According to HSE06 hybrid DFT, Ga$_{3}$As$_{2}$Sb in Imm2, #44 (on the lattice of In3As2Sb) (remark: doubtful: the step to a band edge, which was taken from another method's bands, may not hold here) has a computed VBM–CBM gap of 0.00 eV. According to HSE03, VPO5 in P4/nmm has a computed VBM–CBM gap of 2.74 eV. According to B3LYP, KLuHf2O6 in Amm2 (at 15 GPa) has a computed VBM–CBM gap of 6.18 eV. At the HSE06@PBE level, InGaP2 in Pmn21 (-0.75% biaxial strain in the (001) plane) shows a computed VBM–CBM gap of 1.57 eV. In the lab, unstrained InGaP2 (phase not stated) shows a band gap of 1.86 eV (lattice-matched to GaAs; varies with ordering).